First-principles data

Crystal; Symmetry; System; Theory; Result
vacancy-ordered double perovskite cesium zirconium iodide (111) surface; -; film 6.7 angstroms in thickness; PBEsol; surface energy 0.06 J/m2
ordered Mg₀.₂₅Zn₀.₇₅O; Pm, monoclinic; N_O (site 4 of 4), x_N = 25%; PBE0; calculated ε(lowest unoccupied) − ε(highest occupied) 0.000 eV